* chalcopyrite CuGaSe2 (space group I-42d), (110) surface, 7.9 Å film: PBEsol ionization energy 5.2 eV
* ordered Ga0.75Al0.25N (space group Cmmm), carbon at the nitrogen position (CN) (next to 1 Al and 5 Ga), 25% C: HSE06 (remark: doubtful: the step to a band edge, which was taken from another method's bands, may not hold here) theoretical HOMO-LUMO energy gap ΔE_HL 0.000 eV